First-principles data

## TlSnF₃ (space group Pm-3m)
DFT (PBE) results
volume per atom: 20.8 Å³ per atom

## Nb₂W₂CN₃ (space group Cmmm)
PET-MAD-S 1.6 (machine-learned potential) results
volume per atom: 10.7 Å³ per atom